{"formula": "PtSe2", "sg": "R-3m", "case": "atomically thin sheet, layer number N = 1", "xc": "rVV10", "heat of formation [eV/atom]": -0.22}
{"formula": "H2MnAsO5", "sg": "C2/c", "case": "point defect Li_i[0], 36-atom simulation cell", "xc": "HSE06 hybrid DFT", "remark": "not the ground state", "theoretical largest energy gap near the Fermi level [eV]": 1.425, "theoretical energy separation between the highest filled and lowest empty states [eV]": 0.359, "cell spin magnetic moment [μB]": 17, "highest spin magnetic moment among all atomic sites [μB]": 4.160}
{"formula": "Sc3RuPd2(110)", "sg": "P4/mmm", "case": "thickness t = 9.1 Å", "xc": "AM05", "remark": "doubtful: it includes the strain energy of another functional's geometry", "specific surface energy [J m⁻²]": 1.70}
{"formula": "TiSnS2Se2", "sg": "Cm", "case": "point defect P_S (site 3 of 3), 1/12 substitution", "xc": "r2SCAN meta-GGA", "a [Å]": 13.55, "b [Å]": 7.193, "c [Å]": 7.941, "average distance from the impurity site to the 3 nearest atoms [Å]": 2.373, "change in average atomic volume [%]": 7.878}